DFT results

compound  symmetry  case  functional  remark  result
tetragonal lead titanate  -  W_Ti  r²SCAN  the spin is unsure  N_unpaired (q = +2) 0.0; N_unpaired (q = +1) 1
reaction Rh(Me-amd)(CO)2* → Rh(Me-amd)(CO)* + CO* on Si-terminated MnP-type RhSi(011) (axes b < a < c)  -  Me-amd: N,N'-dimethylacetamidinate  harmonic transition-state theory on rev-vdW-DF2  this method missed its lab check on barriers; the saddle has no imaginary mode on a rigid slab  base-10 logarithm of the forward reaction rate constant in s⁻¹ at 200 °C 4.9; base-10 logarithm of the forward reaction rate constant in s⁻¹ at 300 °C 6.3; base-10 logarithm of the forward reaction rate constant in s⁻¹ at 400 °C 7.3; log₁₀(k_−1/s⁻¹), reverse step, per site with θ = 1 for each reacting adsorbate, T = 300 °C 4.6; log₁₀ of the surface reaction probability per collision from the gas phase at 300 °C 0.0
CoSi2  Fm-3m  free-standing 1.84 nm thick (111) film, 18 atomic layers, both faces Si-terminated and cut 0.77 Å above the next Co layer, with 8.2 H atoms/nm² adsorbed in an ordered layer on the top face, 300 K, current along [10-1]  RPBE on rescaled r2SCAN geometries  not checked against measurements  ballistic conductance per unit width G/W 16.0 G₀/nm; specific ballistic conductance Gb/A 0.665 ×10¹⁵ S/m²; ballistic conductance per unit area relative to bulk 0.849; (σ/τ)/(σ/τ)_bulk at equal constant τ 0.660; ballistic conductance relative to the clean film along the same crystal direction 0.835
the gas-phase dissociation SiMe2F → SiMeF + CH3  -  -  PBE0-D3(BJ)//ωB97X-D3(BJ)  not checked against measurements  0 K bond dissociation energy 2.50 eV
amorphous SiO₂ surface with an OH density of 4.1 nm⁻²  -  reaction [C2H3O2]* + HfCp(OMe)3 → OMe* + [C2H3O2]Hf(C5H5)(OMe)2 (HfCp(OMe)3 = (cyclopentadienyl)trimethoxohafnium) at a full inhibitor layer of acetic acid (bound by AcOH + OH* → C2H3O2* + H2O; 3.4 per nm²), 1.45 nm² slab cell, gas phase at 10 Pa  transition-state theory on HSE06-D3(BJ)//r2SCAN+rVV10  not checked against measurements; one patch of a glass that a learned potential made; the slab has a lower form; with estimated vibrations  log10 of the net rate per site in s⁻¹ at 150 °C, ignoring competing reactions -7.0; log10 of the net rate per site in s⁻¹ at 250 °C, ignoring competing reactions -6.7; log10 of the net rate per site in s⁻¹ at 350 °C, ignoring competing reactions -6.4
Si₂N₂O (disilicon dinitride oxide)  No. 36  Ti_Si, charge -1, spin 1/2, about C1 symmetry, nucleus: Ti with 1 O at 1.84 Å and 3 N at 1.95 to 1.97 Å, part of the defect and with the most spin  r2SCAN on HSE06 geometries  -  net spin within the atom's Voronoi cell 0.857 electrons
Be (beryllium)  No. 194  (10-10)-oriented surface, 15.7 Å slab model cut between planes separated by 1.31 Å, positions optimized in a (1×1) cell, beryllium site 2.44 Å deeper than the outermost atom  r²SCAN  -  z − z_bulk (z along the outward surface normal) 0.03 Å; lateral atomic relaxation from the bulk-truncated position 0.00 Å; nearest-neighbour Be-Be distance 2.184 Å
amorphous In-Ga-Zn-O (In:Ga:Zn = 1:2:1)  -  In atom (bonded to 6 O at 2.03 to 2.58 Å), defect-free, melt-quenched sample 3  LAK on r2SCAN geometries  such values missed their lab check, which had only other elements; a learned potential made the glass; the sign means little, as η is near 1  ¹¹⁵In quadrupole coupling C_Q (eQV_zz/h) 309 MHz
clean Ru(0001)  -  reaction Ru(chd)(CO)3 → Ru(chd)(CO)2* + CO* (Ru(chd)(CO)3 = tricarbonyl(1,3-cyclohexadiene)ruthenium) at a full inhibitor layer of bis(dimethylamino)dimethylsilane (bound by SiMe2(NMe2)2 → SiC6H17N2* + ½ H2; 1.9 per nm²), 1.57 nm² slab cell, gas phase at 10 Pa  transition-state theory on optB88-vdW//r2SCAN+rVV10  not checked against measurements; from a constrained structure, not a true saddle; the inhibitors move aside, over an unknown barrier; the rate leaves out the wait in a deeper state, so may be far too fast; the top may be a constrained point on the way into the layer; with estimated vibrations  Arrhenius activation energy at 250 °C, relative to the adsorbed state 0.93 eV; decadic logarithm of the rate coefficient in s⁻¹ for reaction out of the adsorbed state at 250 °C 3.1; log10 of the reverse rate constant in s⁻¹ at 250 °C -11.8; lg of the reactive collision probability at the surface at 250 °C -9.1
PO₄³⁻ ion in water solution  -  T-4 geometry, singlet spin state  ωB97M-V/SMD//B3LYP-D4 with no outer waters  -  WBI for the terminal P–oxo bond 0.92
wurtzite zinc oxide  No. 186  Ru_Zn, charge +3, spin 1/2, about Cs symmetry, nucleus: Zn with 3 O at 1.89 to 1.96 Å, 3.12 Å from the atom with the most spin  DD-PBE0 on HSE06 geometries  -  zinc-67 nuclear quadrupole coupling constant (NQCC) 54.4 MHz; net spin within the atom's Voronoi cell 0.008 electrons
an interstitial O2 molecule in amorphous In-Ga-Zn oxide (In:Ga:Zn = 5:1:3)  -  mean over sites beside voids  r²SCAN  a learned potential made the glass; not checked against measurements, and a related check on crystals missed; the sites that gave a value needn't be typical  (0/-2) charge transition level below the CBM 0.10 eV